Computed values

amorphous In-Zn-O with In:Zn = 1:5, O atom (bonded to 1 In and 3 Zn at 1.96 to 2.22 Å), pristine structure from quench run 6
functional: HSE06 on r2SCAN geometries
remark: such values missed their lab check; a learned potential made the glass
electric quadrupole coupling constant C_Q of the O-17 nucleus: 2.79 MHz

pristine Ru(0001), band of the antisymmetric C-H stretch of CH3 bonded to Si (2 modes per cell) at the reacting site after the step SiHMe3 → SiMe3* + H*, computational cell 1.0 nm² in area
functional: rev-vdW-DF2
remark: such values missed their lab check in r2SCAN+rVV10; the product may have lower forms
intensity-weighted average harmonic wavenumber: 3005 cm-1

SiH₃Cl on the Si-terminated tetragonal MoSi₂(112) surface at an initial Cl coverage of 8.1 atoms/nm², slab area 1.24 × 10⁻¹⁴ cm² per cell
functional: rev-vdW-DF2
remark: the surface itself rearranges; the layer has a lower arrangement that the search missed; may include a further rebuilding of the surface
adsorbate net charge from Bader charge analysis: 0.01 e
Δφ on adsorption: 0.08 eV
highest adsorbate normal-mode frequency (harmonic approximation): 2202 cm-1

Ir(111) surface with a 1/4 ML (2×2) oxygen overlayer in fcc hollow sites, C atom (bonded to H, 2 C and Ir, and to Ir of the surface) of intact adsorbed (1,5-cyclooctadiene)(ethylcyclopentadienyl)iridium, coverage 0.98 × 10¹⁴ cm⁻²
functional: RPBE ΔSCF on r2SCAN+rVV10 geometries
remark: not checked against measurements
core-level C 1s binding-energy shift (relative to C bonded to H, 2 C and Ir in gaseous Ir(EtCp)(cod), 1.43, 1.43 and 2.24 Å from its heavy neighbours, after adding the adsorbate-free surface's work function): 0.50 eV

W2N (I41/amd), free-standing 0.48 nm diameter [110] nanowire, 9 atoms per repeat, as W6N3, 300 K, current along the wire
functional: PBEsol + non-self-consistent spin-orbit coupling on rescaled r2SCAN geometries
remark: not checked against measurements; partly reconstructed from the ideal cut; functionals differ widely on its moments
ballistic conductance for a Fermi level shift of -0.2 eV: 1.68 G₀
ballistic conductance for a Fermi level shift of -0.1 eV: 1.06 G₀
ballistic conductance for a Fermi level shift of +0.1 eV: 1.13 G₀
ballistic conductance for a Fermi level shift of +0.2 eV: 0.424 G₀

ferroelectric Pca2_1 HfO₂(001) film sandwiched between Ti-terminated TiN(111) electrodes under short-circuit conditions, 8 cation planes thick, rock-salt TiN strained to fit the film, abrupt single-domain model, polarization counted from cubic fluorite, with 1 O added for each outermost cation at its top interface, at the bottom electrode
functional: r2SCAN+rVV10
remark: this method missed its lab check; includes any change in the interface's bonding
Φn(P away from electrode) − Φn(P toward electrode): -0.19 eV
effective screening length of the metal–ferroelectric interface: -0.017 angstrom

hafnium disilicide (HfSi₂) (Cmcm, orthorhombic), isolated [100] nanowire with a diameter of 0.47 nm, made, 4 atoms/cell, cell formula HfSi₃
functional: RPBE on rescaled r2SCAN geometries
remark: not checked against measurements
energy per atom relative to the bulk crystal at 0 K (excess atoms referenced to diamond-structure Si): 1.612 eV per atom
surface energy per nominal area at 0 K (excess atoms referenced to diamond-cubic Si): 1.86 J m⁻²

Hf-doped InAs (F-43m, 5.6×10²⁰ cm⁻³, 3.12% of In sites substituted), without spin-orbit coupling, r2SCAN+rVV10 cell size and shape kept as before doping, periodically spaced neutral dopants
functional: r2SCAN
remark: not checked against measurements; dopant states pin the Fermi level, so the carrier count is an estimate
valence-band shift ΔEv relative to the undoped crystal, aligned at the host cores: -0.122 eV
unfolded spectral weight of the valence band maximum: 91 %
Hf contribution to the valence band maximum: 2.7 %
difference in valence band edge energy between spin channels (minority minus majority): 0.004 eV
shift of the conduction band minimum on doping, referenced to the host atomic cores: 0.060 eV
spectral weight retained by the conduction band edge: 97 %